DFT results

Calculations on tetragonal Ti$_4$RhCu [P4/mmm, #123] with r2SCAN yield a shear elastic modulus of 70.4 GPa, a Young's modulus (Y) of 183 GPa, a negative ratio of transverse to axial strain of 0.30, a theoretical density of 6.48 g/cm^3, a bulk modulus −V(∂P/∂V) of 150 GPa and a universal anisotropy index A^U of 0.54.